DFT results

Task: estimate the the study of adsorption in HSE06+D4 (starting from r2SCAN's structures) result for a (100)-oriented surface of Gd2GeO5 (P2_1/c, No. 14).
Answer: adsorption energy of OH by HSE06+D4 2.11 eV

Q: What does r2SCAN give for La2MgTe3Se (Pnma)?
A: The theoretical least direct gap is 2.26 eV.

Task: estimate the r2SCAN result for a (101)-oriented surface of Al2InZr (I4/mmm, No. 139).
Answer: work function 4.30 eV

Q: What does HSE06 give for AsGa15La8O36 (Cm, No. 8)?
A: The energy of formation is -2.40 eV/atom.

Q: What does HSEsol give for Ba15Ir4O45Sc16 (C2/m, No. 12)?
A: The theoretical band gap with spin-orbit coupling is 2.95 eV, the density is 6.47 g/cm³ and the energy above competing phases is 28 meV/atom.

Task: estimate the r2SCAN+rVV10 result for Cs2S21Sc18 (P-62m, No. 189).
Answer: mean surface energy of the equilibrium shape 0.61 J/m², share of the equilibrium shape on its main form of face 55 %, flatness of the equilibrium shape 2.34, elongation of the equilibrium shape 1, sphericity of the equilibrium shape 0.77 and formation energy of a 5 nm particle -2.002 eV per atom

Task: estimate the r2SCAN+rVV10 result for Nb2Se9 (P-1, No. 2).
Answer: volume 26.0 Å³/atom

Q: What does PET-MAD give for a (001)-oriented surface of Bi2Ni2O4ThY2 (I4/mmm, No. 139)?
A: The adsorption energy of whole CO2 by a learned potential, which relaxed the structures is -0.24 eV.

Task: estimate the r2SCAN result for FeMn4V5 (R-3m, No. 166).
Answer: largest atomic moment 2.81 μB, magnetisation 0.16 T and size of the spin polarisation at Fermi level 2 %

Task: estimate the GW (G₀W₀@r2SCAN) result for HfAl4C4 (P63mc) (start: r²SCAN).
Answer: theoretical band gap 0.74 eV

Task: estimate the r2SCAN result for Ti2IrBe (Fm-3m).
Answer: largest atomic moment 0.12 μB, magnetisation 0.06 T and size of the spin polarisation at Fermi level 28 %

Task: estimate the HSE06 result for Al6Be8Ge2Mg3N16 (C2/m, No. 12).
Answer: complexity factor of the electrons in HSE06 1, electron mass in HSE06, in the lightest direction 0.31 mₑ, electron mass in HSE06, in the heaviest direction 0.58 mₑ, least vertical distance from the electrons' band to the next, near its edge, in HSE06 0.42 eV, assured complexity factor of the electrons in HSE06 1 and assured density-of-states mass of the electrons in HSE06 0.37 mₑ

Task: estimate the HSE06 result for double perovskite La2LiO6Ru.
Answer: theoretical least direct gap 2.57 eV, density 6.52 g/cm³ and energy above competing phases -44 meV/atom

Q: What does r2SCAN give for a (100)-oriented surface of ordered Cu2Te2.5S0.5 (Pmmn, No. 59)?
A: The surface energy is 0.22 J/m2.

Task: estimate the the study of a defect in DD-RSH-CAM (with r2SCAN's lattice and size correction) result for Na on Sr's site in Sr2IrTaO6 (P21/c).
Answer: defect's acceptor level by DD-RSH-CAM, above the valence-band top 0.73 eV and defect's deepest level by DD-RSH-CAM, from the nearer band edge 0.73 eV

Q: What does r2SCAN give for Ca6In2O (Fm-3m, No. 225)?
A: The energy of formation is -1.01 eV/atom.